LDA gives tetragonal ordered ZnSe0.25Te0.75 in P4/mmm (remark: without LO-TO splitting) a highest zone-center phonon of 164 cm-1.